Computed values

strontium pyrotantalate (Sr₂Ta₂O₇) [Fd3̄m], v_O× (next to 4 Sr), calculated in a cell of 44 atoms by GGA-PBE → average outward breathing displacement of the defect's nearest neighbours 0.048 angstrom, largest displacement of a host atom 0.072 angstrom
vanadium disulfide (VS₂) [P6₃/mmc], Va_S×, calculated in a cell of 24 atoms by PBE+D3(BJ) → average outward breathing displacement of the defect's nearest neighbours 0.186 angstrom, largest displacement of a host atom 0.510 angstrom
GeSi₃O₈ [C2], v_Si× (site 1 of 2), calculated in a cell of 24 atoms by GGA-PBEsol → average outward breathing displacement of the defect's nearest neighbours -0.225 angstrom, largest displacement of a host atom 0.531 angstrom
strontium lanthanum gallate (SrLaGaO₄) [I4mm], v_Ga×, calculated in a cell of 35 atoms by GGA-PBEsol → average outward breathing displacement of the defect's nearest neighbours 0.083 angstrom, largest displacement of a host atom 0.225 angstrom
rocksalt lanthanum monoselenide [Fm3̄m], v_La×, calculated in a cell of 32 atoms by GGA-PBE → average outward breathing displacement of the defect's nearest neighbours -0.022 angstrom, largest displacement of a host atom 0.022 angstrom
half-Heusler YAuSn [F-43m], neutral Au vacancy, 24-atom cell by r²SCAN → average outward breathing displacement of the defect's nearest neighbours -0.115 angstrom, largest displacement of a host atom 0.238 angstrom
MgZn3O4 [Pmm2], neutral O vacancy (next to 1 Mg and 3 Zn), under -1% of biaxial strain in the (001) plane, 32-atom cell by GGA-PBEsol → average outward breathing displacement of the defect's nearest neighbours -0.161 angstrom, largest displacement of a host atom 0.254 angstrom
SnGeSiN4 [P21/m], neutral Ge-on-Si antisite, 28-atom cell by GGA-PBE → average outward breathing displacement of the defect's nearest neighbours 0.086 angstrom, largest displacement of a host atom 0.159 angstrom